## Al3PAs2 in Imm2, #44
PBEsol results
a: 3.966 Å
b-axis length: 11.90 Å
c: 5.609 Å
ρ_calc: 3.284 g/cm³
mean nearest-neighbor separation: 2.401 Å

## Sr3AsSb in Pm-3m, #221
revTPSS results
effective mass of electrons: 0.05 m0

## mercury manganese sulfide HgMnS2 in Cm, #8, ε_biax = -2.4% in the (001) plane, all other strains zero
MACE-MPA-0 (machine-learned potential) results
remark: doubtful
strain energy: 9.120 meV per atom
avg. in-plane stress (+ = tension): -2.533 GPa

## cubic strontium hafnium oxide, at p = 2 GPa
PBE results
remark: doubtful
harmonic mean of the directional hole effective masses: 1.253 m0

## ordered Ga0.25Al0.75N in P-43m, #215
PBEsol results
lowest optical-branch frequency at the BZ center (negative for an imaginary mode): 242.7 1/cm
mean high-frequency relative permittivity: 4.904

## In2Al2S5O in C2, #5, uniaxial strain ε = +1% along [100]
r²SCAN results
effective mass of electrons: 0.18 m0

## GaGe2SbTe5 in P3m1, #156
PBE+rVV10L results
average DOS within approximately ±0.2 eV of the Fermi level: 0.314 states/eV per atom

## titanium zirconium vanadium nitride TiZr2VN4 in P4mm, #99
MACE-MPA-0 (machine-learned potential) results
lowest optical-branch frequency at the BZ center (negative for an imaginary mode): 104.7 1/cm

## scandium gallium arsenide ScGaAs2 in P3m1, #156
PW91 results
E_f: -0.6 eV atom⁻¹

## Sb4Ga3P5As2 in R3m, #160
PW91 results
volume per atom: 29 Å³/atom

## Cd4S3Se in P3m1
PET-OMAD-S+D3(BJ) (machine-learned potential) results
bulk elastic modulus: 63 GPa

## alpha-tungsten monocarbide, biaxial ε_∥ = +3%, (0001) plane
PBEsol results
average DOS within approximately ±0.2 eV of the Fermi level: 0.174 states/eV per atom
⟨v_F⟩: 4.939 10⁵ m/s
strain energy: 49.44 meV per atom
avg. in-plane stress (+ = tension): 23.80 GPa

## ordered Sn0.375Si0.625 in P3m1, #156
GFN1-xTB (tight binding) results
volume per atom: 26 Å³/atom

## hafnium platinum silicide HfPtSi in F-43m, #216
PBE results
harmonic mean of the directional hole effective masses: 0.416 m0
polycrystalline shear modulus in the Voigt-Reuss-Hill approximation: 65.80 GPa
Young's modulus (Voigt–Reuss–Hill average): 174.0 GPa
elastic stiffness coefficient c11: 227.6 GPa
elastic stiffness coefficient c12: 130.7 GPa

## CsGaS2-mC16, ε_biax = +2.4% in the (001) plane, all other strains zero
GLLB-SC results
calculated band gap E_g: 5.5 eV

## ordered Sc0.5In0.5N in Pmm2, #25, biaxial ε_∥ = -0.75%, (001) plane
PBE results
remark: doubtful
harmonic mean of the directional hole effective masses: 0.493 m0

## CuO (copper(II) oxide), nanosheet
PBEsol results
average DOS within approximately ±0.4 eV of the Fermi level: 0.449 states/eV per atom

## intermetallic BaAl4 in I4/mmm, #139
rev-vdW-DF2+U results
calculated band gap E_g: 0.0 eV

## Al3Nb3As8 in P-6
PET-OMat-S (machine-learned potential) results
volume per atom: 25 Å³/atom

## B2 PtAl
MEAM (force field) results
relative total energy (P213 phase taken as zero): -202.1 meV per atom

## PbZr3O4F6 in Fm-3m, at 4 GPa
PBEsol results
lowest optical-branch frequency at the BZ center (negative for an imaginary mode): 61.04 1/cm

## ordered Sn0.5Si0.5O2 in Pc, #7, biaxial ε_∥ = -1%, (001) plane
LDA results
volume per atom: 15 Å³/atom

## CrTiNbN3 in P3m1
PBE results
a: 3.030 Å
c: 14.70 Å
ρ_calc: 6.672 g/cm³
mean nearest-neighbor separation: 2.116 Å
minimum first-shell distance around Cr: 2.064 Å
longest Cr bond length in the first coordination shell: 2.110 Å

## intermetallic RbLaBi in I4/mmm, #139
PBE results
calculated band gap E_g: 0.0 eV

## intermetallic Fe4CoPd5 in P4/mmm, #123
EAM (force field) results
lowest optical-branch frequency at the BZ center (negative for an imaginary mode): 51.14 1/cm

## magnesium copper oxide Mg3CuO4 in Pm-3m, #221, biaxial ε_∥ = +1%, (001) plane
LDA (VWN) results
average DOS within approximately ±0.2 eV of the Fermi level: 0.171 states/eV per atom

## rhenium molybdenum oxide ReMoO6 in P2_1/m, #11
PET-MAD-S 1.6 (machine-learned potential) results
remark: without LO-TO splitting
highest-frequency Γ mode without LO–TO splitting: 929 1/cm

## GaAl2P2As in P3m1, #156
LDA results
a: 3.888 Å
c: 9.520 Å
ρ_calc: 3.472 g/cm³
mean nearest-neighbor separation: 2.363 Å

## ordered Si0.5Ge0.3Sn0.2 in R3m, #160, uniaxial strain ε = +1.2% along [0001]
r²SCAN results
strain energy: 1.508 meV per atom
uniaxial stress (tension positive): 1.786 GPa

## zinc-blende InAs in F-43m
revPBE results
E_f: -0.3 eV atom⁻¹
experimental value: formation enthalpy -13.9 kcal/mol, or -0.301 eV/atom (298 K, hot-zone calorimetry)

## TiMoRu3Co3 in P4mm
BLYP results
average DOS within approximately ±0.2 eV of the Fermi level: 1.154 states/eV per atom

## magnesium cadmium zinc sulfide MgCdZn2S4 in Amm2, #38
PBEsol results
calculated lowest direct band-gap energy E_dir: 1.877 eV